Crystal	Space group	Case	Method	Remark	Magnetic moment per atom [μB per atom]
FeRu2Al	R-3m, rhombohedral	-	DFT-LDA	-	0.00
TbRu2B2	I4/mmm, tetragonal	-	DFT (PBEsol)	-	1.23
MnGaSn	I4mm	+0.5% biaxial strain in the (001) plane	DFT-LDA	-	0.00
Pt8NiAu	P4/m	-	MS-B86bl	doubtful	0.19